Simulation summary

With DFT (r2SCAN), we obtain for V3N (space group P6322) (on the lattice of Fe3N) a mean nearest-neighbour distance of 1.901 Å and a mean bond length between the V site and its 2 nearest neighbours of 1.901 Å.
Calculations on Li4OBr2 (space group No. 139) with hybrid DFT (HSE06) yield a unit-cell parameter a of 3.903 Å, a lattice parameter c of 13.80 Å, a ρ of 3.218 g/cm^3 and a mean nearest-neighbour distance of 2.155 Å.
Calculations on Ti4TaV3Mn2 (space group No. 38) (+3% uniaxial strain parallel to [100]) with DFT (r2SCAN) yield a d_max from V to its first coordination shell of 3.279 Å and a mean transverse strain ε_trans of -0.981 %.
Calculations on FeCu2Sn4 (space group No. 139) with HSE03 yield a volume per atom of 18.9 Å3/atom.
Calculations on Be3ZnTe4 (space group P-43m) with hybrid DFT (HSE06) yield a calculated energy band gap of 2.74 eV.
With PET-MAD-S 1.6 (machine-learned potential), we obtain for TiNb2TaC4 (space group No. 47) an E_f of -0.82 eV/atom.
Calculations on SnGe5 (space group No. 44) with GFN1-xTB (tight binding) yield a softest optical mode frequency at q = 0 (negative if unstable) of 50.93 1/cm.
With hybrid DFT (HSE06), we obtain for Ga5PAs3Sb (space group No. 44) a calculated energy band gap of 1.16 eV.
Calculations on Ba2Ag2Bi2SeS5 (space group No. 6) with hybrid DFT (HSE06) yield a ρ of 5.924 g/cm^3, a mean nearest-neighbour distance of 2.752 Å, a unit-cell parameter a of 8.585 Å, a lattice parameter b of 4.191 Å, a lattice parameter c of 9.253 Å and a conventional unit-cell parameter β of 104.9 deg.
With DFT-PBEsol, we obtain for CdIn4P4Se (space group No. 160) an E_f of -0.27 eV/atom.
With r2SCAN+SOC, we obtain for MoPtTe4 (space group No. 164) (remark: doubtful: the run may have ended in a false, metastable or unconverged electronic or spin state) a magnetic moment per atom of 0.00 μB/atom.
With SOGGA11, we obtain for Hf3SeS2 (space group Cmcm) an E_f of -1.45 eV/atom.
Calculations on Ti3Fe2Ga3 (space group No. 189) with hybrid DFT (HSE06) yield a DOS within ~0.2 eV of EF of 0.557 states/eV per atom, an isotropic shear modulus μ (Hill approximation) of 86.39 GPa, a Hill-averaged Young's modulus of 218.6 GPa, an elastic constant C11 of 268.1 GPa, an elastic constant C12 of 116.1 GPa and an elastic constant C13 of 89.30 GPa.
With DFT (r2SCAN), we obtain for Hg4CdSe2Te3 (space group Imm2) (remark: without LO-TO splitting) an ω_max(Γ) of 169 1/cm.
Calculations on MnPtO4 (space group P-1) with optB88-vdW yield a largest atomic spin magnetic moment of 2.701 Bohr magnetons.
With AM05, we obtain for CaMg3H4N4 (space group No. 3) a volume per atom of 10.5 Å3/atom.
With DFT-PBEsol, we obtain for NaHSe (space group P21/m) an E_f of -0.58 eV/atom. Experimentally, NaHSe (phase not stated) has a formation enthalpy of -27.8 kcal/mol, or -0.402 eV/atom (298 K).
Calculations on ordered Mg0.25Zn1.75Si (space group No. 215) with PET-OMat-S (machine-learned potential) yield an E_f of 0.08 eV/atom.
With PBEsol+D3, we obtain for Ga2SiTe (space group I-42d) a θD^el of 291.5 K.
Calculations on ordered Zr2.5Ti0.5Sn (space group No. 139) with TM yield a DOS within ~0.2 eV of EF of 1.230 states/eV per atom.
With SCAN, we obtain for ordered Hf1.5Ti0.5Rh (space group No. 99) ((001)-plane biaxial strain: -1.5%) a DOS within ~0.2 eV of EF of 0.557 states/eV per atom, a strain-induced change in total energy of 5.080 meV atom⁻¹ and a half-trace of the in-plane stress tensor (compression negative) of -3.465 GPa.
With r2SCAN-L, we obtain for ZrRu2Sn (space group Fm-3m) a volume per atom of 16.9 Å3/atom.
With DFT-PBEsol, we obtain for LiBaSH (space group No. 129) an E_f of -1.19 eV/atom.
Calculations on Ti2Zr3WC3 (space group P3m1) with DFT (LDA) yield a volume per atom of 14.4 Å3/atom.
Calculations on KRbCrH5 (space group No. 47) with PET-OMat-S (machine-learned potential) (remark: not the ground state) yield a B0 of 19 GPa.
With MACE-MPA-0 (machine-learned potential), we obtain for quaternary Heusler MnCoNiSn (space group No. 216) ((001)-plane biaxial strain: -0.5%) a softest optical mode frequency at q = 0 (negative if unstable) of 169.2 1/cm.
Calculations on Cs2KRbTe2 (space group P-4m2) with PBEsol+D3(BJ) yield an orientationally averaged effective hole mass (harmonic average) of 1.719 m_0.
With r2SCAN+rVV10, we obtain for B4PN3 (space group Imm2) a volume per atom of 10.9 Å3/atom.
Calculations on KBiSeTe (space group No. 160) with PET-MAD-S 1.6 (machine-learned potential) yield an elastic constant C44 of 19.26 GPa, a Poisson's ratio from the Hill-averaged bulk and shear moduli of 0.262, a longitudinal sound speed in the polycrystalline material of 3.017 km/s, a speed of sound (shear waves, polycrystal) of 1.714 km/s and a θD^el of 175.3 K.
Calculations on Nb4Rh4Bi3Sb (space group No. 215) with PET-OMat-S (machine-learned potential) yield an isotropic shear modulus μ (Hill approximation) of 29.43 GPa, a Hill-averaged Young's modulus of 81.77 GPa, a largest normal-mode wavenumber at the simulation cell's Brillouin-zone center of 205.7 1/cm, a mixing enthalpy with respect to F-43m NbRhSb and F-43m NbRhBi of -1.618 meV atom⁻¹, a Poisson's ratio from the Hill-averaged bulk and shear moduli of 0.389 and a longitudinal sound speed in the polycrystalline material of 4.026 km/s.
With HISS, we obtain for KAuC2 (space group No. 131) ((001)-plane biaxial strain: +1.2%) a calculated energy band gap of 3.32 eV.
With r2SCAN+D4, we obtain for ordered InP0.875As0.125 (space group No. 156) an orientationally averaged effective hole mass (harmonic average) of 0.225 m_0.